Calculated properties

formula & symmetry & case & method & remark & surface energy [J/m2] \\
\hline
Ca$_2$Ti$_2$SnO$_8$ & C2/m, #12 & (110)-oriented surface, thickness t = 10.5 Å & HSE & - & 0.9 \\
CoMnS$_3$ & P2$_1$/m, #11 & (010)-oriented surface, thickness t = 6.5 Å & PET-OMat-S (machine-learned potential) & - & 0.6 \\
YFeB & P4/nmm, #129 & (100)-oriented surface, thickness t = 3.5 Å & HSE & doubtful: it includes the strain energy of another functional's geometry & 2.0 \\
BeCd$_4$SSe$_4$ & R3m, #160 & (11-20)-oriented surface, thickness t = 4.1 Å & HSE & - & 0.2 \\
Pt2Ag & P-3m1 & (10-10) surface, 11.9 Å film & HSE & doubtful: it includes the strain energy of another functional's geometry & 1.6 \\
In$_3$GaAs$_2$Sb$_2$ & C2/m, #12 & (100)-oriented surface, thickness t = 20.1 Å & r2SCAN-L & doubtful: it includes the strain energy of another functional's geometry & 0.6 \\
Ta$_4$NbGe$_3$ & I4/mcm, #140 & (010)-oriented surface, thickness t = 10.1 Å & GGA-PBEsol & - & 2.7 \\
RbZnP & P63/mmc & (11-20) surface, 4.1 Å film & PET-OMat-S (machine-learned potential) & - & 0.3 \\
Ga$_3$B$_2$NP$_4$ & R3m, #160 & (11-20)-oriented surface, thickness t = 6.9 Å & GGA-PBEsol & - & 0.8 \\
Zr2MoGe6 & C222 & (001) surface, 20.6 Å film & PET-OMAD-S (machine-learned potential) & - & 1.5 \\
NbCoAl & Pnma, #62 & (010)-oriented surface, thickness t = 3.9 Å & GGA-PBEsol & - & 2.3 \\
Fe2CoNi & R3m & (11-20) surface, 7.4 Å film & GGA-PBEsol & doubtful: the cells may differ in a second way, such as a distortion that only some of them made, so their differences needn't come from the stated change & 2.7 \\
Co8In & I4/mmm & (001) surface, 3.6 Å film & r²SCAN & - & 2.0 \\
RhNiCuZn & F-43m, #216 & (110)-oriented surface, thickness t = 6.1 Å & vdW-DF-cx & doubtful: it includes the strain energy of another functional's geometry & 2.3 \\
MgTiZn$_2$ & Fm-3m, #225 & (110)-oriented surface, thickness t = 6.7 Å & HSE12 & doubtful: it includes the strain energy of another functional's geometry & 1.3 \\
MgSn5 & P-62m & (10-10) surface, 19.7 Å film & DFT-LDA & doubtful: it includes the strain energy of another functional's geometry & 0.5 \\
TaRhCuGa & F-43m, #216 & (110)-oriented surface, thickness t = 10.8 Å & optB88-vdW & doubtful: it includes the strain energy of another functional's geometry & 1.8 \\
RbLiO & Pnma & (010) surface, 8.7 Å film & WC & doubtful: it includes the strain energy of another functional's geometry & 0.7 \\
V$_5$Cr$_4$Zn & P4/mmm, #123 & (110)-oriented surface, thickness t = 8.2 Å & r²SCAN & - & 2.9 \\
Mg$_2$GeSi$_2$O$_8$ & C2/m, #12 & (001)-oriented surface, thickness t = 22.9 Å & MACE-MPA-0 (machine-learned potential) & - & 1.3 \\
TaCo8 & I4/mmm & (110) surface, 10.6 Å film & HSE & doubtful: it includes the strain energy of another functional's geometry & 1.6 \\
Pt$_5$Al & P4/mmm, #123 & (110)-oriented surface, thickness t = 3.9 Å & DFT-LDA & doubtful: it includes the strain energy of another functional's geometry & 2.3 \\
PtPd$_5$ & C2/m, #12 & (010)-oriented surface, thickness t = 4.1 Å & TM & doubtful: it includes the strain energy of another functional's geometry & 2.2 \\
Tl2HgSnTe4 & I-42m & (100)-oriented surface, 12.6-Å-thick slab & HISS+SOC & doubtful: it includes the strain energy of another functional's geometry & 0.1 \\